With DFT-r2SCAN, we obtain for a neutral yttrium monovacancy in B2 YRh (periodic cell with 32 atoms) a density of states within about 0.4 eV of the Fermi level of 0.423 states/eV per atom.
Calculations on a neutral oxygen monovacancy (3-fold site) in polar orthorhombic HfO2 in Pca2_1 (24-atom host supercell, Hf-rich regime) with PET-OMAD-S (machine-learned potential) yield a formation energy of 1.77 eV.
Calculations on a neutral tellurium monovacancy in rocksalt PbTe in Fm-3m (32-atom host supercell, Te-rich regime) with PET-OMat-S (machine-learned potential) yield a formation energy of 1.85 eV.
With PBE+D3(BJ), we obtain for a neutral niobium monovacancy in NbWS4 in P-6m2 (supercell size: 24 atoms, reference: pure elements) a formation energy of 5.75 eV.
With DFT-PBE, we obtain for a neutral Ta vacancy in theta-TaN in P-6m2 (36-atom cell, N-rich) a formation energy of 1.04 eV.
Calculations on an isolated sheet of MoReS4 in Pmma (2-layer slab) with PBE+D3(BJ) yield a work function of 4.39 eV.
With DFT-PBE, we obtain for the (010) face of orthorhombic NiGe in Pnma (5.1 Å thick) (remark: doubtful: it includes the strain energy of another functional's geometry) a surface energy of 1.44 J/m².
Calculations on Ta3Hf5Si8 in Pmm2 with DFT-PBE yield a volume of 17.2 Å³ per atom.
With PBE+D3(BJ), we obtain for a neutral gallium-on-tellurium antisite in Ga4TeSe2S in P3m1 (periodic cell with 32 atoms) a mean outward shift of the defect site's first shell of neighbours of -0.206 Å and a largest shift of a host atom of 0.272 Å.
Calculations on the (11-20) surface of Ag2Cu3Cl4Br in R3m (7.9 Å film) with DFT-PBE yield a surface energy of -0.04 J/m².
Calculations on a substitutional tin impurity at the arsenic site (3-fold site) in As2S3 in C2/m (doped with 8.33% tin) with r2SCAN+D3(BJ) yield a lattice constant a of 13.28 Å, a lattice constant b of 3.569 Å, a lattice constant c of 9.249 Å, a mean distance from the doped site to its 3 nearest neighbours of 2.633 Å and a change in volume per atom of 0.614 %.
With DFT-PBE, we obtain for Fe3Ag in Pm-3m (remark: doubtful) an energy of mixing from Ag and Fe in the Fm-3m structure of 198.2 meV/atom.
With rVV10, we obtain for a substitutional niobium impurity at the tantalum site in Hf3TaSe7Te in P3m1 (substituted fraction x = 1/4) a substitution energy of -0.21 eV.
With DFT (LDA), we obtain for a neutral magnesium monovacancy (site 1 of 3) in Mg2ZnO3 in P2/m (periodic cell with 24 atoms) a mean outward shift of the defect site's first shell of neighbours of 0.107 Å and a largest shift of a host atom of 0.122 Å.
Calculations on a sheet of 3R-MoSe2 in R3m (2 layers) with PET-OMat-S+D3(BJ) (machine-learned potential) yield a cleavage energy of 0.55 J/m².
Calculations on Zn6Al3GaO12 in Pm with WC (remark: doubtful: it includes the strain energy of another functional's geometry) yield a formation energy of -1.98 eV per atom.